Simulation summary

When Sr₂CoTiO₆ (Fm3̄m, cubic) is calculated with r2SCAN+U and HSE06, the static dielectric constant ε0 is 57.6.

When CuSbF₆ (Fm3̄m, cubic) is calculated with r2SCAN + SOC (remark: The undoped crystal's own electrons and holes change the coefficient by 10 μV/K or more up to 10²¹ per cm³ at 300 K, up to 10²¹ at 600 K and up to 10²¹ at 900 K, and the second set's often at heavier doping and lower temperature too. Those values, of which some even have their sign reversed, hang on the overlap, and on giving electrons and holes the same relaxation time. r2SCAN can close a real gap. HSE06 gives these bands a gap of 0.42 eV), the S (undoped, τ ∝ 1/DOS, 300 K) is -95 uV/K, the S (undoped, τ ∝ 1/DOS, 600 K) is -77 uV/K and the S (undoped, τ ∝ 1/DOS, 900 K) is -69 uV/K.

We ran r2SCAN+U+rVV10 and HSE06 on Tl₂MnF₅·H₂O (Cmcm, orthorhombic) and found that its maximum polar-mode LO frequency ωLO is 3527 cm⁻¹.

When La₃AlTiS₇ (P6₃, hexagonal) is calculated with DFT (r2SCAN), the shortest Al–S bond length is 2.24 Å, the shortest Ti–S bond length is 2.54 Å and the shortest La–S bond length is 2.90 Å.